Simulation summary

According to DFT (LDA), the (100) surface plane of KTlS in P21/m (11.1 Å thick film) has an electron affinity of 2.25 eV.
According to DFT (LDA), the (110) surface of BaHfWN4 in P21/m (7.9 Å film) has an electron affinity of 2.35 eV.